At the DD-PBE0 on HSE06 geometries level, the N-Sn pair (N_{O}–Sn_{Hf}) in m-HfO₂ (charge 0, spin 1/2, on the O site with 3 Hf at a mean 2.08 Å, about C1 symmetry, nucleus: Hf with 6 O at 2.03 to 2.23 Å and 1 N at 2.16 Å, 2.16 Å from the atom with the most spin) (remark: this charge is never the stable one; the isotropic part lacks core polarization) shows an isotropic component of the ¹⁷⁷Hf hyperfine tensor of -23.6 MHz and a dipolar ¹⁷⁷Hf hyperfine coupling constant T (A∥ = a_iso + 2T) of -0.94 MHz.